- CaPd3Ti4O12 in Im-3, No. 204, hole carriers: HSE06 with spin–orbit coupling (remark: The holes are so heavy that they may hop rather than move in bands, which the calculation assumes) Seebeck coefficient at 600 K and a carrier concentration of 1e+18 cm⁻³ 827 uV/K, Seebeck coefficient at 600 K and a carrier concentration of 1e+19 cm⁻³ 629 uV/K, Seebeck coefficient at 600 K and a carrier concentration of 1e+20 cm⁻³ 430 uV/K, Seebeck coefficient at 600 K and a carrier concentration of 1e+21 cm⁻³ 234 uV/K